Calculated properties

crystal; symmetry; functional; result
RbAg3GeS4; P21/m; r2SCAN+rVV10; "hole mass (along b) 0.41 m_e; hole mass (at 12° from [101]) 7.5 m_e; hole mass (at 14° from [10−1]) 15 m_e"
Y2ScGe2; Immm; r²SCAN; "states at the Fermi level per eV per atom of its element (Y 4d) 0.57; states at the Fermi level per eV per atom of its element (Sc 3d) 0.63; states at the Fermi level per eV per atom of its element (Ge 4s) 0.008; states at the Fermi level per eV per atom of its element (Ge 4p) 0.089"
SrMnIrSi2; I-4m2; r²SCAN; "reflectance (450 nm) 41 %; reflectance (550 nm) 47 %; reflectance (633 nm) 45 %; reflectance (650 nm) 45 %"
Mg5Ga; P-6m2; r²SCAN; resistivity times mean free path along worst axis 12.6 ×10⁻¹⁶ Ω m²